Computed values

1. H-elimination step cyclo[CH(O)CH2CH2CHCHCH2CH2CH]* → cyclo[CCH(O)CH2CH2CHCHCH2CH2]* + H* on an Rh(100) slab: r2SCAN+rVV10//rev-vdW-DF2 (remark: the same calculation in rev-vdW-DF2 missed its lab check) activation barrier from the adsorbed reactant 0.07 eV
2. amorphous InZnO_x (In/Zn = 2/1), O atom (bonded to 3 In and 2 Zn; to 3 In and 1 Zn without the defect; 3.93 Å from the defect) at an O vacancy (charge +2; the missing O was bonded to 2 In and 2 Zn; nearest metals Zn at 2.0 Å, In at 2.2 Å, Zn at 2.3 Å, In at 2.4 Å and In at 3.6 Å): LAK on r2SCAN geometries (remark: such values missed their lab check; a learned potential made the glass; includes a lasting rearrangement of the glass) quadrupole coupling C_Q of ¹⁷O -1.57 MHz
3. CH2 adsorbed on Mo(110) precovered with 2.9 (CH3)3CN per nm², 1.75 nm² cell: r2SCAN+rVV10//rev-vdW-DF2 (remark: the same calculation in rev-vdW-DF2 missed its lab check on clean surfaces; the clean surface's cell may differ in width) change in adsorption energy from the clean surface (positive if weaker) 0.17 eV
4. amorphous InZnO_x (In/Zn = 1/3), O atom (bonded to 4 Zn at 1.90 to 2.05 Å), defect-free, melt-quenched sample 5: r2SCAN with semicore states (remark: such values missed their lab check; a learned potential made the glass) quadrupole coupling C_Q of ¹⁷O -1.47 MHz
5. one H2O molecule on free-standing graphene with a trivacancy: RPBE-D3(0) on r2SCAN+rVV10 geometries (remark: r2SCAN+rVV10 missed its lab check on the few such cases measured; the molecule can also react with the sheet) adsorption energy (in its physisorption well, negative if bound) -0.159 eV
6. C-type O3Y2, Hf-Zr pair (Hf_Y–Zr_Y), charge +1, spin 1/2, on the Y site with 6 O at a mean 2.28 Å and the Y site with 6 O at a mean 2.28 Å, about C1 symmetry, nucleus: Hf with 6 O at 2.09 to 2.13 Å, part of the defect, 4.04 Å from the atom with the most spin: HSE06 (remark: hardly checked against measurements for such a metal; the isotropic part lacks core polarization) principal ¹⁷⁷Hf hyperfine value (smallest in size) 16.7 MHz, principal ¹⁷⁷Hf hyperfine value (middle in size) 16.9 MHz, principal ¹⁷⁷Hf hyperfine value (largest in size) 17.6 MHz
7. SiH2I2* → SiHI2* + H* on Ni/Si-terminated NiSi(111) with 2.6 preadsorbed PF3 per nm², A = 1.16 nm²: r2SCAN+rVV10//rev-vdW-DF2 (remark: not checked against measurements; it may split as it lands; an adsorbed state may be short-lived) reaction energy (each species adsorbed separately) -1.77 eV
8. oxygen-vacancy–hydrogen complex near the interface of an amorphous HfO2 film on amorphous InGa3Zn2O8, 2.0 Å from interface 1 on the amorphous HfO2 side: r2SCAN (remark: one site in one model; the passivant doesn't stay bonded at the defect; its depth differs with its charge; this method missed its lab check) harmonic O-H stretch wavenumber (charge state +3) 3719 cm-1, anharmonic O-H stretch wavenumber (charge state +3) 3541 cm-1, harmonic O-D stretch wavenumber (charge state +3) 2708 cm-1, anharmonic O-D stretch wavenumber (charge state +3) 2613 cm-1